(001)-oriented tetragonal SrZnCl<sub>4</sub> surface [I4<sub>1</sub>/a, tetragonal], film thickness 7.1 Å by HSE06 => CBM depth below vacuum 2.6 eV
Al2SiS [I-42d], Sn substituting for Al, 1 in 32 by PBEsol => calculated max. energy gap near E<sub>F</sub> 0.984 eV, calculated occupied-unoccupied gap 0.000 eV
monoclinic ordered CuGaS<sub>1.5</sub>Te<sub>0.5</sub> [C2, monoclinic], Pb replacing Ga, 1 out of 8 by DD-PBE0 (remark: doubtful: a hybrid seldom loses a moment, so this one has probably kept a false state from its start) => calculated max. energy gap near E<sub>F</sub> 1.115 eV, calculated occupied-unoccupied gap 0.000 eV, M<sub>tot</sub> per cell 0.000 μ_B, maximum local spin moment 0.026 μ_B
cubic calcium metasilicate perovskite [Pm-3m, cubic], Co replacing Ca, x_Co = 12.5% by r²SCAN+rVV10 => M<sub>tot</sub> per cell 3 μ_B
tetragonal ordered Y<sub>2</sub>Sn<sub>0.5</sub>Si<sub>0.5</sub>S [I-4m2, tetragonal] by vdW-DF => D(E) averaged from about 0.4 eV below to about 0.4 eV above E<sub>F</sub> 0.262 states/eV per atom
(110)-oriented orthorhombic IrRh surface [Pmmn, orthorhombic], film thickness 6.6 Å by PET-MAD-S 1.6 (machine-learned potential) => E<sub>surf</sub> 2.4 J m-2
TiTaV2O6 [R3], neutral Ta-on-V antisite (site 1 of 2), 40-atom cell by HSE06 (remark: doubtful) => M<sub>tot</sub> per cell 14 μ_B, maximum local spin moment 2.444 μ_B
(001)-oriented orthorhombic Mn<sub>6</sub>Co<sub>5</sub>Ni surface [Immm, orthorhombic], film thickness 12.0 Å by HSE06 => D(E) averaged from about 0.2 eV below to about 0.2 eV above E<sub>F</sub> 0.352 states/eV per atom, spin polarisation near the Fermi level -46.60 %, maximum local spin moment 3.917 μ_B
orthorhombic Zr<sub>2</sub>Ni<sub>2</sub>GeSb [Fdd2, orthorhombic] by AM05 => D(E) averaged from about 0.4 eV below to about 0.4 eV above E<sub>F</sub> 0.410 states/eV per atom
monoclinic Ca<sub>3</sub>Pt<sub>2</sub>Ga<sub>4</sub> [C2/m, monoclinic], Co replacing Pt, 1 out of 6 by PBEsol => D(E) averaged from about 0.4 eV below to about 0.4 eV above E<sub>F</sub> 0.527 states/eV per atom
Ca2Pd2Ge [C2/c], (100) surface, 9.4 Å film by PBEsol => electron work function 3.0 eV
CdClI, Br substituting for Cl in a sheet, 1 in 12 by HSE06 => E<sub>vac</sub> − E<sub>VBM</sub> 7.1 eV
(11-20)-oriented rhombohedral ordered Zr<sub>0.5</sub>Ti<sub>0.5</sub>C surface [R-3m, rhombohedral], film thickness 4.8 Å by r²SCAN+rVV10 (remark: doubtful: it includes the strain energy of another functional's geometry) => E<sub>surf</sub> 3.8 J m-2
trigonal ScZrSnC [P-3m1, trigonal], neutral Sn monovacancy, calculated in a cell of 32 atoms by PBEsol => D(E) averaged from about 0.4 eV below to about 0.4 eV above E<sub>F</sub> 0.430 states/eV per atom
TiRh4Zn2Al [P4/mmm], Hf substituting for Ti, 1 in 4 by optB88-vdW => D(E) averaged from about 0.4 eV below to about 0.4 eV above E<sub>F</sub> 0.261 states/eV per atom
orthorhombic Ca<sub>2</sub>Co<sub>2</sub>BC [Imma, orthorhombic] by SevenNet-0 (machine-learned potential) => bulk modulus B 48 GPa
trigonal ThPbI<sub>6</sub> [P-31c, trigonal] by DD-r²SCANH => calculated max. energy gap near E<sub>F</sub> 3.700 eV, calculated occupied-unoccupied gap 3.700 eV
WInO4 [Cmmm] by r2SCAN => lattice parameter a 6.771 Å, b lattice parameter 7.001 Å, lattice parameter c 3.046 Å
monoclinic Sn<sub>4</sub>PtS<sub>3</sub>Se<sub>7</sub> [Cm, monoclinic] by SCAN+rVV10 (remark: doubtful: differences from other cells or methods may come from unequal k-meshes, smearings or other settings) => effective mass of electrons 0.66 m_e
Zn3CdSTe3 [R3m] by r2SCAN => effective mass of electrons 0.13 m_e
tetragonal ScPt<sub>2</sub>Ga<sub>7</sub> [I4/mmm, tetragonal], neutral Sc on the Ga site (10-fold site), calculated in a cell of 30 atoms by r2SCAN => D(E) averaged from about 0.4 eV below to about 0.4 eV above E<sub>F</sub> 0.267 states/eV per atom
(100)-oriented monoclinic Zr<sub>3</sub>FeCu surface [C2/m, monoclinic], film thickness 15.7 Å by optPBE-vdW => electron work function 3.2 eV
(11-20)-oriented hexagonal ScAuIn surface [P6<sub>3</sub>/mmc, hexagonal], film thickness 9.5 Å by PET-OMat-S (machine-learned potential) => E<sub>surf</sub> 1.0 J m-2
hexagonal ZrAgAl [P6<sub>3</sub>/mmc, hexagonal], Hg replacing Al, 1 out of 12 by HSE06 => substitution energy 0.6 eV
trigonal Sc<sub>3</sub>AsS<sub>2</sub> [P-3m1, trigonal], Sb replacing As, 1 out of 4 by r²SCAN+SOC => D(E) averaged from about 0.4 eV below to about 0.4 eV above E<sub>F</sub> 0.442 states/eV per atom
(10-10)-oriented hexagonal TiMoSi surface [P-62m, hexagonal], film thickness 5.9 Å by PET-OMat-S (machine-learned potential) => E<sub>surf</sub> 2.4 J m-2
tetragonal TiFe<sub>3</sub>Al<sub>2</sub> [P4/mmm, tetragonal] by HSE06 (remark: doubtful: it includes the strain energy of another functional's geometry) => formation enthalpy 0.0 eV/atom
monoclinic ordered Sn<sub>0.2</sub>Ge<sub>0.8</sub>S<sub>0.4</sub>Te<sub>0.6</sub> [Cm, monoclinic], neutral Te monovacancy (site 2 of 3), supercell size: 30 atoms, reference: pure elements by PBEsol => E<sub>form</sub> 1.7 eV
tetragonal MnFe<sub>2</sub>Ni<sub>2</sub> [P4/mmm, tetragonal] by MACE-MPA-0 (machine-learned potential) (remark: doubtful: it relaxed to a cell whose proportions differ from the given one's by over 8%; without LO-TO splitting) => highest optical phonon frequency at Γ 258 cm^-1
rhombohedral ZrMnZnCu<sub>3</sub> [R3m, rhombohedral] by PET-OMat-S (machine-learned potential) => average volume per atom 14 Å³ per atom
orthorhombic CoSeBr [Pmmn, orthorhombic], two-dimensional (2D) nanosheet, layer count 1 by HISS => calculated band-gap energy 0.0 eV
NbMnCoGa [F-43m], (110) surface, 6.2 Å film by LDA => magnetization M 0.5 Bohr magnetons per atom